First-principles data

dissociation of adsorbed C$_{2}$H$_{2}$ into 2 adsorbed CH on Rh(111) at a N precoverage of 4.0 nm⁻², 1.01 nm² surface supercell; optB88-vdW//rev-vdW-DF2 (remark: the same calculation in rev-vdW-DF2 missed its lab check on clean surfaces' barriers; the saddle has no imaginary mode on a rigid slab; DFT didn't follow the whole path; the clean surface's value is doubtful); transition-state energy relative to that on the clean surface, both referenced to the gas phase: 0.28 eV